First-principles data

Compound & Space group & Method & Surface energy [J/m2] \\
\hline
PdMg4Y (210) & Pmma, no. 51 & r2SCAN & 1.06 \\